First-principles data

(110) Sc4Ru3Si surface in P4/mmm, 11.4 Å thick film by r²SCAN => surface energy σ 1.87 J m-2
(010) ordered Ba0.5Ca1.5Ge surface in Pmc21, 9.0 Å thick film by HSE06 => surface energy σ 0.64 J m-2